Calculated properties

crystal; symmetry; system; theory; result
monoclinic ordered Si1.5Ge1.5N4; Pm, monoclinic; (001) in-plane biaxial strain of -1.5%; DFT (PBEsol); "strain energy 6.544 meV/atom; ⟨σ∥⟩ (tension positive) -6.237 GPa"
monoclinic ordered LiGa0.5Al0.5O2; C2/m, monoclinic; -; DFT (PBEsol); "G_VRH 92.67 GPa; polycrystalline Young's modulus (Hill) 227.9 GPa; Voigt-Reuss-Hill Poisson ratio ν_VRH 0.230; longitudinal acoustic velocity (polycrystalline average) 7.854 km s⁻¹; transverse sound velocity vt of the polycrystalline aggregate 4.652 km s⁻¹"